First-principles data

Compound  Space group  System  Theory  Result
(11-20) Ti2NCl surface  P-6m2  slab thickness = 6.0 Å  PBE  density of states within about 0.2 eV of the Fermi level 0.925 states/eV per atom
RuIr intermetallic  P-6m2  -  PBE  density of states within about 0.2 eV of the Fermi level 0.915 states/eV per atom; mean Fermi velocity 5.303 10⁵ m/s
(10-10) Zr2CN surface  R-3m  slab thickness = 5.6 Å  r2SCAN  density of states within about 0.2 eV of the Fermi level 0.548 states/eV per atom
titanium silicide (TiSi)  Cmmm  (010)-oriented surface, slab thickness = 12.3 Å  PBE  density of states within about 0.2 eV of the Fermi level 0.693 states/eV per atom